When Ag2ZnSiO4 [Pc] (uniaxially strained by -0.5% along [001]) is calculated with PBEsol, the frequency of the lowest Γ-point optical mode (negative values denote imaginary frequencies) is 38.75 1/cm.